Calculated properties

MgZnSi2As4 [I-4]
functional: r2SCAN
ΔE_f: -0.34 eV per atom

(0001) hexagonal intermetallic Hf₅CuSn₃ surface [No. 193]
functional: r2SCAN
surface energy per unit area: 1.65 J/m2

orthorhombic Sr(OH)₂ [No. 62]
functional: r²SCAN+rVV10
V/N: 11.4 Å3/atom

orthorhombic Tl₄SeI₂ [No. 64]
functional: HSE06
calculated VBM–CBM gap: 1.27 eV

hexagonal intermetallic MgTi₅Ga₃ [No. 193]
functional: r2SCAN
bulk modulus B: 115 GPa

(01-12) 3R delafossite YCuO₂ surface
functional: r2SCAN
surface energy per unit area: 0.81 J/m2

MnIn2I8 [C2/c]
functional: r²SCAN+U+rVV10
ΔE_f: -0.65 eV per atom

tetragonal intermetallic Ta₄MoFe [No. 123]
functional: r2SCAN
ΔE_f: -0.10 eV per atom

tetragonal CdZnSi₂As₄ [No. 82]
functional: a fit to the RPA's screening (on r²SCAN's bands)
screening parameter: 1.21 Å⁻¹

orthorhombic Ca₂PN₃ [No. 64]
functional: r2SCAN
net spin moment: 0.00 μ_B/atom

monoclinic zirconium titanium carbide Zr₂TiC₂ [No. 12]
functional: r2SCAN
bulk modulus B: 163 GPa

Ni6GaSn [P4/mmm]
functional: r2SCAN
ΔE_f: -0.20 eV per atom